Crystal	Symmetry	Case	Functional	Result
WMn2	P63/mmc	-	DFT-r2SCAN	solar absorptance of a flat surface 40 %; light transmittance τv of a layer of thickness 10 nm under daylight illumination 14 %; LSPR quality factor −ε′/ε″ (λ = 633 nm) 0.00; reflectance at 633 nm 58 %; mean imaginary relative permittivity ε″ due to interband transitions in the 800–2500 nm range 50.7; mean absorption cross section per unit volume of a small sphere in water at wavelengths from 700 to 1350 nm 3.5 μm² per μm³
Li2Ba3Fe4As6	Fmmm	wavelength: 5000, thickness: 10	DFT-r2SCAN	solar absorptance of a flat surface 60 %; light transmittance τv of a layer of thickness 10 nm under daylight illumination 36 %; energy width of the hyperbolic regime 0.00 eV; absolute reflectance anisotropy between polarizations at 5000 nm 0 points
cubic CaCu₆O₈	Fm3̄m, cubic	-	DFT-r2SCAN	solar absorptance of a flat surface 70 %; light transmittance τv of a layer of thickness 10 nm under daylight illumination 66 %; LSPR quality factor −ε′/ε″ (λ = 633 nm) 0.00; reflectance at 633 nm 24 %; mean imaginary relative permittivity ε″ due to interband transitions in the 800–2500 nm range 10.0; mean absorption cross section per unit volume of a small sphere in water at wavelengths from 700 to 1350 nm 11.0 μm² per μm³
tetragonal Pt₈Te	I4/mmm, tetragonal	-	DFT-r2SCAN	solar absorptance of a flat surface 28 %; light transmittance τv of a layer of thickness 10 nm under daylight illumination 15 %; LSPR quality factor −ε′/ε″ (λ = 633 nm) 0.59; reflectance at 633 nm 72 %; absolute reflectance anisotropy between polarizations at 633 nm 0 points
trigonal V₄C₇S₈	P3̄, trigonal	wavelength: 555, thickness: 200	DFT-r2SCAN	solar absorptance of a flat surface 63 %; light transmittance τv of a layer of thickness 200 nm under daylight illumination 0.00 %; energy width of the hyperbolic regime 0.00 eV; absolute reflectance anisotropy between polarizations at 555 nm 20 points
FeCoSi4	R-3m	-	DFT-r2SCAN	solar absorptance of a flat surface 38 %; light transmittance τv of a layer of thickness 10 nm under daylight illumination 58 %; LSPR quality factor −ε′/ε″ (λ = 555 nm) 0.14; reflectance at 555 nm 35 %
cubic LaCu₃O₄	Pm3̄n, cubic	-	DFT-r2SCAN	solar absorptance of a flat surface 75 %; light transmittance τv of a layer of thickness 10 nm under daylight illumination 74 %; LSPR quality factor −ε′/ε″ (λ = 633 nm) 0.00; reflectance at 633 nm 14 %; mean imaginary relative permittivity ε″ due to interband transitions in the 800–2500 nm range 8.5; mean absorption cross section per unit volume of a small sphere in water at wavelengths from 700 to 1350 nm 12.8 μm² per μm³
rhombohedral Ca₃Y₂Te₂SeS₂	R3m, rhombohedral	wavelength: 633, thickness: 10	DFT-r2SCAN	solar absorptance of a flat surface 67 %; light transmittance τv of a layer of thickness 10 nm under daylight illumination 72 %; energy width of the hyperbolic regime 0.28 eV; absolute reflectance anisotropy between polarizations at 633 nm 23 points
tetragonal La₂Ag₂NiO₄	P4/mmm, tetragonal	-	DFT-r2SCAN	solar absorptance of a flat surface 59 %; light transmittance τv of a layer of thickness 10 nm under daylight illumination 66 %; LSPR quality factor −ε′/ε″ (λ = 633 nm) 0.00; reflectance at 633 nm 35 %; red-green coordinate a* minus yellow-blue coordinate b* -6.0
tetragonal Al₂WCl₂	I4/mmm, tetragonal	-	DFT-r2SCAN	solar absorptance of a flat surface 63 %; light transmittance τv of a layer of thickness 200 nm under daylight illumination 0.00 %; LSPR quality factor −ε′/ε″ (λ = 555 nm) 0.00; reflectance at 555 nm 31 %
delta-tantalum nitride	-	-	DFT-r2SCAN	solar absorptance of a flat surface 7 %; light transmittance τv of a layer of thickness 10 nm under daylight illumination 27 %; LSPR quality factor −ε′/ε″ (λ = 633 nm) 4.88; reflectance at 633 nm 93 %; absolute reflectance anisotropy between polarizations at 633 nm 0 points